Within DFT-PBE, TiWO5 [Pmn2_1, No. 31] (+1% biaxial strain in the (001) plane, other dimensions held) is found to have an average nearest-neighbor distance of 1.806 Å, a shortest bond length from W to its first coordination sphere of 1.754 Å and a d_max from W to its first coordination shell of 2.225 Å.
WReS3Se [P3m1, No. 156] was studied in DFT (LDA), where its volume equals 17.3 Å³/atom.
In3Ga3As4Sb2 [P3m1, No. 156] was studied in DFT-PBEsol, where its a-axis length equals 4.259 Å, its unit cell dimension c equals 20.95 Å, its crystallographic density D_x equals 5.535 g/cc and its average nearest-neighbor distance equals 2.575 Å.
Within PET-OMat-S (machine-learned potential), NbRhCo2 [P4/mmm, No. 123] is found to have a polycrystalline shear modulus in the Voigt-Reuss-Hill approximation of 125.0 GPa, a VRH Young's modulus of 315.7 GPa, an elastic tensor component C11 of 339.8 GPa, an elastic tensor component C12 of 180.6 GPa, an elastic tensor component C13 of 159.3 GPa and an elastic tensor component C33 of 323.7 GPa.
Within DFT-PBE, La2NP [R-3m, No. 166] (-0.5% biaxial strain in the (0001) plane) (remark: doubtful) is found to have an average DOS within approximately ±0.2 eV of the Fermi level of 0.115 states/eV per atom.
Within optB88-vdW, Al2NP [P-6m2, No. 187] (remark: without LO-TO splitting) is found to have a highest-frequency Γ mode without LO–TO splitting of 732 cm-1.
GeSn3 [P-4m2] was studied in GFN1-xTB (tight binding), where its B_0 equals 62 GPa.
B1 yttrium monoselenide was studied in DFT-r2SCAN, where its average DOS within approximately ±0.2 eV of the Fermi level equals 0.492 states/eV per atom and its mean Fermi velocity ⟨v_F⟩ equals 8.554 10⁵ m/s.